Computed values

r2SCAN+rVV10 with HSE06 band edges predicts that a zinc interstitial defect in molybdenite (MoS$_2$) [P6$_3$/mmc, No. 194] (dopant-favourable growth limit, μ_Zn − μ_Zn(elemental) = -0.46 eV) (remark: a lower state may be missing; not checked against measurements) has an energy of formation for net charge +2 with the electron chemical potential at the VBM of 0.54 eV, an energy of formation for net charge +1 with the electron chemical potential at the VBM of 1.08 eV, an energy of formation for net charge 0 with the electron chemical potential at the VBM of 1.94 eV and a formation energy ΔE$_f$ with the Fermi level at the center of the bandgap of 1.82 eV.